Computed values

r2SCAN+rVV10 predicts that BiSe2 [C2/m] (at 600 K) has a cubic force at classical thermal amplitudes (% of harmonic) of 29, a Γ_4ph as a percentage of Γ_total for heat-carrying phonons of 18 and a wave-like tunneling share of κL in percent of 14.